Simulation summary

Task: estimate the transition-state theory on r2SCAN+rVV10 result for the reaction SiH3Cl(g) → SiH2Cl* + H* (dissociative adsorption) at the two atoms of the upper terrace's last dimer (bare Si and bare Si) on clean Si(001)-2×1 with rebonded SB steps (4.73 nm² cell) (remark: this method missed its lab check on barriers; the steps were kept buckled, though a level form with spins is lower in some methods).
Answer: log10(rate/s⁻¹) per free site from the gas at 1 Torr, 400 °C 3.1, log10(rate/s⁻¹) per free site from the gas at 1 Torr, 600 °C 2.8, log10(rate/s⁻¹) per free site from the gas at 1 Torr, 800 °C 2.7, log10(rate/s⁻¹) per free site from the gas at 1 Torr, 1000 °C 2.6, log10(k/s⁻¹) from the adsorbed state at 400 °C 10.7 and log10(k/s⁻¹) from the adsorbed state at 600 °C 10.8

Task: estimate the transition-state theory on RPBE//r2SCAN+rVV10 result for the etch step (*O)2(*S)SiF + H(g) → (*O)(*S)SiF• + *OH (H• breaking the Si-O back bond, from the O side; S in place of one of the site's O neighbours) on α-cristobalite SiO2(101) with 4.9 single silanols per nm² (1.63 nm² cell) (remark: r2SCAN+rVV10 missed its lab check on barriers; a lower path may exist; semilocal DFT tends to lower or remove radicals' barriers).
Answer: log10(rate/s⁻¹) per free site, from the gas at 1 Torr and 25 °C -20.7, log10(rate/s⁻¹) per free site, from the gas at 1 Torr and 250 °C -9.6 and log10(rate/s⁻¹) per free site, from the gas at 1 Torr and 600 °C -3.6

Q: What does transition-state theory on HSE06-D3(BJ)//r2SCAN+rVV10 give for the reaction GeH4(g) → GeH3* + H* (dissociative adsorption) at the two atoms of one dimer (bare Si and bare Si) on clean Si-terminated Ge(001)-(2×1) (2.56 nm² cell) (remark: r2SCAN+rVV10 missed its lab check on barriers)?
A: The log10(rate/s⁻¹) per free site from the gas at 1 Torr, 300 °C is 4.2, the log10(rate/s⁻¹) per free site from the gas at 1 Torr, 400 °C is 4.0, the log10(rate/s⁻¹) per free site from the gas at 1 Torr, 500 °C is 3.8, the log10(k/s⁻¹) from the adsorbed state at 300 °C is 9.2, the log10(k/s⁻¹) from the adsorbed state at 400 °C is 9.6 and the log10(k/s⁻¹) from the adsorbed state at 500 °C is 10.0.